Compound	Theory	Remark	Enthalpy of reaction at 298 K [kJ/mol]
the gas-phase oxidative addition RhCl(PF3) + PH3 → RhH(PH2)Cl(PF3)	PW6B95-D3(BJ)//ωB97X-D3(BJ)	the same calculation in ωB97M-V missed its lab check on transition metals' reaction enthalpies; a species has a lower, rearranged form	-139.5